Calculated properties

crystal, space group, system, theory, remark, result
"C₂H₂(ads) on (Al,Co)-terminated CoAl(110) with CO(ads) already present at 4.4 nm⁻²", -, periodic surface cell of 0.91 square nanometres, rev-vdW-DF2, this method missed its lab check on clean surfaces, "adsorption energy, with more negative values meaning stronger binding -2.98 eV; adsorption energy relative to that on the clean surface (positive = destabilized) 0.08 eV"
NTa, "P6̄2m, #189", "ε structure, uniaxial tensile stress in the [0001] direction", r²SCAN, past the first instability in r2SCAN, "σ_true (tension, ε = 20%) 67.1 GPa; σ_true (tension, ε = 22.5%) 70.9 GPa; σ_true (tension, ε = 25%) 74.1 GPa; σ_true (tension, ε = 27.5%) 76.7 GPa; σ_true (tension, ε = 30%) 78.6 GPa; σ_true (tension, ε = 32.5%) 79.5 GPa"
"amorphous mixed oxide of indium, gallium and zinc in the atomic proportions 1:4:1", -, "Ga atom (with a share of the trapped electrons; neighbours O at 1.89, 1.89 and 1.99 Å; nearest metal Ga at 2.43 Å; 1.57 Å from the defect) at an O vacancy (charge 0; the missing O was bonded to 3 Ga; nearest metals Ga at 1.5 Å, Ga at 1.6 Å, Ga at 2.6 Å, Ga at 3.5 Å and Zn at 3.5 Å)", HSE06 on r2SCAN geometries, such values missed their lab check; a learned potential made the glass, C_Q(⁷¹Ga) -23.1 MHz; quadrupolar asymmetry parameter ηQ 0.78
AlN, "P6₃mc, #186", "oxygen on the nitrogen sublattice at a threading edge dislocation with b = 1/3⟨11-20⟩, Burgers vector 1/3⟨11-20⟩, line along [0001], glide plane (1-100), core structure: 4 ring, one defect per 10.0 Å of line", r²SCAN, -, "nearest-neighbor distance of O at the dislocation core, charge state +1 1.76 Å; Löwdin charge on O at the dislocation core in charge state +1 -0.82 e; separation between the most favourable binding site and the centre of the dislocation core in charge state +1 2.2 Å; excess Voronoi cell volume in the defect-free core at its preferred segregation site (charge state +1) -3.2 %"
HfO₄Zr, "Pc, #7", "F_{O} defect, at an O site coordinated by 1 Hf and 2 Zr (mean distance 2.11 Å), magnetic moment 1 μB in charge state 0 and 0 μB in charge state -1", r2SCAN + one-dimensional multiphonon theory with HSE06 coupling, "one charge would lose its carrier to a band; the carrier changes its orbital on the way; from an extrapolated curve; such values missed their lab check badly, and real capture can be far faster", "electron-capture cross section of the 0 charge state at 300 K, direct multiphonon process 6.6e-20 cm²"
"near-interface V_O, amorphous SiO₂ on 1L MoS₂", -, "8.0 Å into the amorphous SiO2 from interface 1, total charge +1, reaction: Si-H-Si → Si-Si + H on a nearby anion", HISS, one path at one site in one model; may include a change elsewhere in the stack; the products have a lower arrangement; not checked against measurements, "reverse barrier 1.89 eV; energy difference between final and initial states, E_f − Ei 0.85 eV"
"ZnO(0001) (wurtzite, hydroxylated, 5.6 bridging OH/nm²)", -, "surface Zn atom (bonded to 4 O, and to Cl of the adsorbate; 1.2 Å below the adsorbate-free surface's top heavy atom; one of 2 alike) beside reacted Cl2 (split into Cl (on Zn) and Cl (on O and Zn)), adsorbate coverage of 0.92 per nm²", r2SCAN ΔSCF on r2SCAN+rVV10 geometries, "its lab check passed, but had no case like this; the slab has an unscreened polarization field; the slab's own field lowers the top's lines by roughly 0.2 eV against the substrate's; other products may be lower", EB(Zn 2p3/2) − EB(substrate Zn 2p3/2) 0.21 eV; ΔBE_initial(Zn 2p3/2) vs. substrate peak -0.05 eV
the reaction Ir(MeCp)(chd)(g) + 12 H2O(g) → Ir(s) + C6H6(g) + 6 CO2(g) + 33/2 H2(g), -, "chd: 1,3-cyclohexadiene", optB88-vdW//rev-vdW-DF2, "this method missed its lab check, putting depositions too far uphill", "electronic energy of reaction 3.92 eV; reaction free energy ΔG(T = 200 °C, pi = 1 bar for each gas) -4.51 eV; reaction free energy ΔG(T = 300 °C, pi = 1 bar for each gas) -5.65 eV; reaction free energy ΔG(T = 400 °C, pi = 1 bar for each gas) -6.84 eV"
elementary step HCHO* → CH₂* + O* on the Rh(111) surface precovered by 2.5 Me-amd nm⁻², -, "1.57 nm² cell, Me-amd: N,N'-dimethylacetamidinate", harmonic transition-state theory on rev-vdW-DF2, this method missed its lab check on clean surfaces' barriers; any barrier to entering the layer is left out, "log10 γ (reaction probability per gas-phase collision with the surface, no blocking by the layer, 300 °C) -3.6"
"one-third dissociated H₂S monolayer on zinc-blende ZnS(110) (one molecule per surface Zn, fragments SH and H)", -, "band of the torsion of SH bonded to Zn (mixed with the torsion of SH2 bonded to Zn; one mode per cell) at the reacting site before the step S-H* + HfCl4 → S-HfCl3* + HCl, slab model with a cell area of 1.2 nm²", r2SCAN+rVV10, "less sure, as it couples to atoms that were held", contribution of the assigned motion to the band 76 %
MoSi2, I4/mmm, 0.2 at.% excess Mo, r2SCAN + dilute-defect thermodynamics, this method missed its lab check on diffusion in compounds; may not be converged with the cell's size, "in-plane (⟂ c) effective diffusion activation energy at 300 °C, Si vacancy mechanism, including formation and migration terms 1.53 eV; in-plane (basal) effective diffusion activation energy for interstitial Si at 300 °C, sum of formation and migration energies 6.85 eV"
NbSi₂, "P6₂22, #180", "In diffusion by exchange with a vacancy, replacing silicon, with a silicon-site vacancy as its partner", optB86b-vdW on r2SCAN geometries, the same calculation in r2SCAN missed its lab check, diffusion activation energy at constant vacancy concentration 0.64 eV
HfO2/SiO2 on Si(001), -, O atom (bonded to 3 Hf at 1.99 to 2.68 Å; 2.5 Å from the defect's centre; 3.3 Å into the amorphous HfO2 from the SiO2/HfO2 interface nearest the channel's upper face) at an O vacancy (charge 0; 1.6 Å into the amorphous HfO2 from the SiO2/HfO2 interface nearest the channel's upper face) in a stack, PBEsol ΔSCF on HSE06 geometries, "atoms' shifts narrowly missed their lab check; one small model of the interface; atoms move off their sites; the defect has rebonded away from its first site; a final state kept from drawing electrons into an empty level; without the defect, a final state kept from drawing electrons into an empty level", "O 1s CLS vs. the same atom with the defect absent -0.76 eV; O 1s core-level shift in the initial-state approximation, with respect to the same atom in the absence of the defect -0.68 eV; final-state contribution to the O 1s core-level shift relative to the same atom without the defect -0.08 eV"
amorphous In-Zn-O with In:Zn = 1:1, -, H on metal at interstitial H (charge -1), HSE06 on r2SCAN geometries, "such values missed their lab check, which had only other elements; a learned potential made the glass; some sites may ionize in a larger cell; some sites aren't minima in HSE06; some sites include a lasting rearrangement of the glass; most sites probably have a lower form", "absolute ²H quadrupole coupling constant C_Q, averaged over 29 sites 0.056 MHz; minimum magnitude of the ²H quadrupolar coupling constant C_Q over 29 sites 0.030 MHz; magnitude of the ²H NQCC C_Q, highest of 29 sites 0.097 MHz; site-to-site variation in the absolute ²H quadrupole coupling constant C_Q (1σ, 29 sites) 0.016 MHz; magnitude of the ²H quadrupole coupling constant C_Q (e²qQ/h), mean of 4 sites bonded to 1 In 0.049 MHz; magnitude of the ²H quadrupole coupling constant C_Q (e²qQ/h), mean of 5 sites bonded to 2 In 0.054 MHz"
NH-terminated TiN(111) (1 ML of NH on the sites of the next N layer), -, "surface Ti atom (bonded to 5 N, and to O of the adsorbate; 1.1 Å below the adsorbate-free surface's top heavy atom; one of 3 alike) beside reacted CO2 (turned into CHNO2 (with NH from the slab, on Ti)), adsorbate coverage of 1.08 per nm²", RPBE ΔSCF on r2SCAN+rVV10 geometries, "its lab check passed, but had no case like this; an idealized termination; other products may be lower", EB(Ti 2p3/2) − EB(substrate Ti 2p3/2) 0.09 eV
Hf(OH)I₃ + H₂O → Hf(OH)₂I₂ + HI protolysis transition state in the gas phase, -, on the singlet potential energy surface, ωB97X-D3(BJ), -, r(Hf–I) for the bond being broken 3.12 Å; Mayer bond order for the Hf-I bond being cleaved 0.35; r(H–O) for the bond being broken 1.50 Å; Mayer bond order for the H-O bond being cleaved 0.15; Hf···O separation in the nascent bond 2.02 Å; BO_Mayer(Hf–O) of the forming bond 0.86
"one Ta adatom at the A step of Ru(0001), the step with a square microfacet", -, -, transition-state theory on r2SCAN+rVV10 with PBEsol's prefactor, "this method missed its lab check on barriers; the slab's magnetism may be an artefact; the prefactor is assumed, and may be tenfold off", Γex per path for step descent at 25 °C 4.9e+07 s⁻¹; Γex per path for step descent at 100 °C 4.2e+08 s⁻¹; Γex per path for step descent at 250 °C 4.8e+09 s⁻¹; Γex per path for step descent at 400 °C 1.9e+10 s⁻¹
"hydroxylated monoclinic ZrO₂(1̄11), with 2.3 terminal OH, 2.3 bridging OH and 2.3 H₂O per nm²", -, "reaction O-H* + MoO2Cl2 → O-MoO2Cl* + HCl (first ligand exchange), computational cell spanning 1.33 nm^2", r2SCAN+rVV10, not checked against measurements; includes a rearrangement of the surface; other bonds change too, pre-reaction adsorption energy (negative = energetically favorable) -2.31 eV
bixbyite O₃Y₂, -, "Zr_{Y} defect, charge 0, spin 1/2, on the Y site with 6 O at a mean 2.28 Å, about C3 symmetry, nucleus: Y with 6 O at 2.25 to 2.32 Å, 3.5 Å from the atom with the most spin, mean of 3 alike", r2SCAN on HSE06 geometries, -, N↑ − N↓ in the atom's Voronoi cell 0.002 electrons
protonolysis reaction WH₂(CH₃)₄(g) + H₂(g) → WH₃(CH₃)₃(g) + CH₄(g), -, -, CCSD(T)//ωB97X-D3(BJ), the same calculation in ωB97M-V missed its lab check on transition metals' reaction enthalpies, molar reaction enthalpy ΔrH at T = 298 K -69.6 kJ mol⁻¹
α-cristobalite SiO₂(101) at a hydroxyl coverage of 4.9 nm⁻² (one OH per silanol Si), -, "reaction Zr-O-H* + SiH3(NiPr2) → Zr-O-SiH3* + HNiPr2 (next cycle's ligand exchange; following O-H* + ZrCl4 → O-ZrCl3* + HCl and then O-ZrCl3* + H2O → O-ZrCl2(OH)* + HCl and then O-ZrCl2(OH)* + H2O → O-ZrCl(OH)2* + HCl and then O-ZrCl(OH)2* + H2O → O-Zr(OH)3* + HCl; the grafted Zr is bonded to one O and one OH of the surface), computational cell spanning 1.63 nm^2", rev-vdW-DF2//r2SCAN+rVV10, not checked against measurements; the by-product is still bonded, "reaction energy ΔEr before product desorption, referenced to the separated reactants -1.33 eV; volatile by-product desorption energy 0.59 eV"
gas-phase oxidative addition Rh(C2H4)2(acac) + N2H4 → Rh(C2H4)2(acac)(NH2)2, -, acac: acetylacetonate, transition-state theory with Eckart tunneling on ωB97M-V//ωB97X-D3(BJ), this method missed its lab check on rates; spin-contaminated; may be far slower at low pressure, log10 of the ratio of reaction rate to collision rate at 100 °C in the high-pressure limit -34.7; log10 of the ratio of reaction rate to collision rate at 200 °C in the high-pressure limit -28.5; log10 of the ratio of reaction rate to collision rate at 300 °C in the high-pressure limit -24.3; log10 of the ratio of reaction rate to collision rate at 400 °C in the high-pressure limit -21.4
a-InGaZnO₄, -, "reaction Zn-O + H2 → Zn-H + H-O of one molecule with one Zn-O bond, mean value for 3 representative bonds", r2SCAN+rVV10, this method missed its lab check on reaction energies; a learned potential made the glass; the search is unsure in glasses with a metal; reducing the cations instead may be far more favourable, "net reaction energy E_rxn (reference: molecule in vacuum and empty glass matrix, negative values favorable) 1.20 eV"
O*-assisted conversion of Pt(acac)2* to Pt(CH₃C(O)CHC(CH₂)O)(acac)* + OH* on Pt(111), -, acac: acetylacetonate, harmonic transition-state theory on RPBE//rev-vdW-DF2, "the barrier may be too low, as DFT didn't follow the whole path", "log10 of the forward reaction rate per site in s⁻¹ at unit coverages and 200 °C 3.7; log10 of the forward reaction rate per site in s⁻¹ at unit coverages and 300 °C 5.2; log10 of the forward reaction rate per site in s⁻¹ at unit coverages and 400 °C 6.2; log10 of the site-normalized backward rate constant in s⁻¹ at unit coverages, 300 °C 5.8"
baddeleyite-type HfO₂, -, "Cuᵢ–Al_{Hf} complex, q = 0", r²SCAN, -, "mean Bader charge on 2 O atoms at 1.7 Å from the defect centre -1.40 e; Q_O (Bader, single atom at r = 2.0 Å from the defect centre) -1.33 e; O QTAIM charge (single atom, 2.6 Å from the defect centre, lower-valued of 2 site types there) -1.44 e; Bader charge of one O atom 2.6 Å from the defect center (higher value of the 2 types at that distance) -1.31 e; mean Bader charge on 2 O atoms at 2.8 Å from the defect centre -1.44 e; Q_O (Bader, single atom at r = 3.0 Å from the defect centre) -1.31 e"
"Ti(CH₃)Cl₃_ad → TiCl₃_ad + CH₃_ad on C-precovered Al₃Ti(110) (Al-term., 10.7 C_ad/nm²)", -, periodic surface cell of 1.4 square nanometres, rev-vdW-DF2, "this method missed its lab check on clean surfaces' barriers; the layer has a lower arrangement that the search missed; the surface itself rearranges; counts from the reactant's rearranged layer; the top may be too high, as its layer is in a higher form than the reactant's; may include a further rebuilding of the surface; the clean surface was searched harder than the layer", ΔETS relative to the clean surface (gas-phase reference for both) -1.73 eV
"amorphous mixed oxide of indium, gallium and zinc in the atomic proportions 10:1:1", -, "In atom (with a share of the trapped electrons; neighbours O at 2.25, 2.26, 2.26 and 2.36 Å; nearest metal Zn at 3.04 Å; 1.9 Å from the defect) at an O vacancy with one H 2.6 Å away (charge -1; as H on metal; the missing O was bonded to 3 In; the metals nearest to the vacant site are In at 1.9 Å, In at 2.2 Å, In at 2.3 Å, In at 2.9 Å and Zn at 3.2 Å)", r²SCAN, "such values missed their lab check, which had only other elements; a learned potential made the glass; it may ionize in a larger cell; metals trap two of the electrons, and in HSE06 such forms are almost never as stable as charge +1", quadrupole coupling constant C_Q of ¹¹⁵In -198 MHz; quadrupolar asymmetry parameter ηQ 0.83
a-GeSe, -, "reaction Ge-Ge + CH3OH → Ge-OCH3 + H-Ge of one molecule with one Ge-Ge bond, lowest of all such bonds tested", PBE0-D3(BJ) on r2SCAN+rVV10 geometries, "barely checked against measurements; a learned potential made the glass; probably about 0.2 eV too low, to judge by coupled cluster on molecules; a higher saddle may lie on the way", TS energy (relative to the isolated molecule and bare glass) 1.17 eV
Al₂AsSb, "P4̄m2, #115", "Auᵢ defect, chemically ordered alloy", r2SCAN+rVV10 with HSE06 band edges, a lower state may be missing; a further charge may be stable, "maximum stable charge state, q_max 1 e; lower limit of the stable charge states -1 e"
CSi, "F4̄3m, #216", "Si-site N impurity at the Lomer edge dislocation with C core, Burgers vector 1/2⟨110⟩, line along ⟨110⟩, glide plane (001), core structure: 5/7 ring, one defect per 12.3 Å of line", dielectric-dependent r2SCAN hybrid on r2SCAN geometries, the same calculation in r2SCAN missed its lab check in Si; the crystal between the cell's cores is strongly sheared, binding energy to the dislocation in charge state +1 (positive = attractive) 2.62 eV
beta-Si3N4, P63/m, "Cd on Si's site, charge -2, no free-carrier scattering, 1e20 defects/cm³, averaged over directions", HSE06 (partly with r2SCAN force constants) + T-matrix and Boltzmann transport, the same calculation in r2SCAN missed its lab check on dopants that give free carriers; the defect's scattering is probably a little low; this method makes the pure crystal's conductivity far too high, extra thermal resistivity at T = 300 K 14 m K/kW
H interstitial near the Ge(001) interface with HfO₂, -, "2.3 Å inside the Ge at interface 2, the lower (001) face against HfO₂, bonds to 2 Ge in the +1 charge state and to 1 Ge in the -1 charge state", HSE06, one site in one model, "net spin polarization N↑ − N↓ in charge state +1 0.00 μB; shortest bond length of the H atom, to Ge, charge state +1 1.642 Å; atomic charge of H in the intrinsic atomic orbital basis, charge state +1 -0.09 e"